Crystal, Functional, Remark, Base-10 logarithm of the doping limit per cm³
As-doped (10^18.2 cm⁻³) ZnTe alloyed with 10% CdTe and grown at 800 °C with an anion share of 0.4, our DFT code (r2SCAN), "in holes, at the solubility limit", 20.03
"potassium-doped SnS with a dopant concentration of 10^20 cm⁻³, grown at 700 °C and anion share 1", our DFT code (r2SCAN), "in holes, at the solubility limit", 20.43
"GaAs, doped with 10^20.7 cm⁻³ Zn and 10^17.3 cm⁻³ S, grown at 1000 °C with anion share 0.5", our DFT code (r2SCAN), "in holes, at the solubility limit", 20.75
"phosphorus-doped ZnTe with a dopant concentration of 10^17.25 cm⁻³, annealed at 400 °C after growth at 1000 °C, an anion share of 0.75 and a hydrogen partial pressure of 10^0 bar", VASP (PBEsol with hybrid band edges), "in holes, at the solubility limit", 18.95
"MoS2, doped with 10^19.8 cm⁻³ Nb, grown at 1100 °C with anion share 0.85", our DFT code (r2SCAN), "in holes, at the solubility limit", 20.89
"BAs, doped with 10^18.78 cm⁻³ Be, grown at 900 °C with anion share 0", "HSE (25% exact exchange, 33% in cubic BN) defect energies in mass action", "in holes, at the solubility limit", 19.08
"beryllium-doped GaAs with a dopant concentration of 10^18.45 cm⁻³, grown at 600 °C and anion share 0.65", VASP (PBEsol with hybrid band edges), "in holes, at the solubility limit", 19.78
"beryllium-doped BP with a dopant concentration of 10^18.25 cm⁻³, grown at 1100 °C and anion share 1", VASP (PBEsol with hybrid band edges), "in holes, at the solubility limit", 18.03
"WS2–WSe2 alloy (5% WSe2) doped with Ta to 10^19 cm⁻³ and grown at 525 °C, anion share 0.6 and a hydrogen partial pressure of 10^0 bar", VASP (PBEsol with hybrid band edges), "hydrogen from H2 or its compound with the anion, whichever gives it the lower chemical potential; in holes, at the solubility limit", 19.47
"GaSb with 40% AlSb, doped with 10^17.3 cm⁻³ Be, grown at 400 °C with anion share 0.65 and 10^−3 bar of hydrogen, annealed at 350 °C", VASP (PBEsol with hybrid band edges), "in holes, at the solubility limit", 18.73
"magnesium-doped GaSb with a dopant concentration of 10^19.72 cm⁻³, grown at 700 °C and anion share 0.8", VASP (PBEsol), "in holes, at the solubility limit", 20.09
"ZnTe, doped with 10^17.35 cm⁻³ Li and 10^20.7 cm⁻³ S, grown at 770 °C with anion share 1", VASP (PBEsol), "in holes, at the solubility limit", 20.22
Si grown at 450 °C and doped with B to 10^18.7 cm⁻³, VASP (PBEsol with hybrid band edges), "in holes, at the solubility limit", 17.55
"CuInSe2 with 30% CuGaSe2, doped with 10^17 cm⁻³ Zn, grown at 350 °C with anion share 1 and copper share 0.8", VASP (PBEsol), "in holes, at the solubility limit", 20.75
Be-doped (10^19 cm⁻³) GaAs alloyed with 40% AlAs and grown at 900 °C with an anion share of 0.7, our DFT code (r2SCAN), "in holes, at the solubility limit", 20.45
"GaAs, doped with 10^18 cm⁻³ Zn, grown at 400 °C with anion share 0.5", VASP (PBEsol), "in holes, at the solubility limit", 20.11
"Na/Pb co-doped SnS (Na: 10^19.43 cm⁻³, Pb: 10^19.4 cm⁻³, growth temperature: 200 °C, anion share: 1)", VASP (PBEsol with hybrid band edges), "in holes, at the solubility limit", 19.28
"niobium-doped MoSe2 with a dopant concentration of 10^19.2 cm⁻³, grown at 1100 °C and anion share 0.7", VASP (PBEsol with hybrid band edges), "in holes, at the solubility limit", 20.77
"4H-SiC with aluminum and tin doping concentrations of 10^18.8 and 10^17.2 cm^-3, respectively, grown at 1950 °C, an anion share of 0.4 and a hydrogen pressure of 10^−1 bar", VASP (PBEsol), "hydrogen from H2 or its compound with the anion, whichever gives it the lower chemical potential; in holes, at the solubility limit", 20.34
"CuAlO2:Mg,Ag ([Mg] = 10^15.7 cm⁻³, [Ag] = 10^16 cm⁻³) grown at 688 °C (anion share 0.2, Cu share 0.9)", VASP (PBEsol with hybrid band edges), "in holes, at the solubility limit", 16.21
"sodium-doped SnSe with a dopant concentration of 10^18 cm⁻³, annealed at 275 °C after growth at 700 °C, an anion share of 1 and a hydrogen partial pressure of 10^−2.5 bar", our DFT code (r2SCAN), "in holes, at the solubility limit", 20.68
gallium-doped Si–5% Ge alloy grown at 700 °C with a dopant concentration of 10^15.4 cm⁻³, VASP (PBEsol with hybrid band edges), "in holes, at the solubility limit", 19.01
"InSe, doped with 10^17.7 cm⁻³ Cd, grown at 650 °C with anion share 1", HSE06 defect energies in mass action, "in holes, at the solubility limit", 16.53
GaSe doped to 10^17.4 cm⁻³ with cadmium and grown at 900 °C in 10^−2.5 bar of hydrogen with the anion chemical potential a fraction 0.98 of the way from the anion-poor to the anion-rich limit, HSE06 defect and phase energies in mass-action equilibrium, "in holes, at the solubility limit", 16.03